Computed values

| Formula | Symmetry | Theory | Result |
|---|---|---|---|
| SrZnBi2 | Pnma, No. 62 | r2SCAN+rVV10 | interband ε2 (0.5 eV) 62; interband ε2 (0.75 eV) 46; interband ε2 (1 eV) 43; interband ε2 (1.25 eV) 17; interband ε2 (1.5 eV) 9.9; interband ε2 (2 eV) 12 |
| Rb4HgP2S8 | P-1, No. 2 | r2SCAN+rVV10 | formation energy -0.96 eV/atom |